PBEsol on HSE06 geometries gives a Ca<sub>Ga</sub>-Cl<sub>O</sub> pair in β-Ga<sub>2</sub>O<sub>3</sub> (C2/m) (charge +2, spin 1, on the Ga site with 4 O at a mean 1.84 Å and the O site with 3 Ga at a mean 1.91 Å, about C1 symmetry, nucleus: Ga with 4 O at 1.81 to 1.89 Å, 1.89 Å from the atom with the most spin) a ⁶⁹Ga quadrupolar coupling constant C<sub>Q</sub> of 27.5 MHz and a net spin within the atom's Voronoi cell of -0.002 electrons.
r²SCAN on HSE06 geometries gives a Fe<sub>Ga</sub>-S<sub>N</sub> pair in gallium nitride GaN (charge 0, spin 2, about Cs symmetry, nucleus: Ga with 4 N at 1.90 to 1.97 Å, 3.27 Å from the atom with the most spin, mean of 2 alike) a ⁶⁹Ga quadrupolar coupling constant C<sub>Q</sub> of -13.4 MHz and a net spin within the atom's Voronoi cell of 0.006 electrons.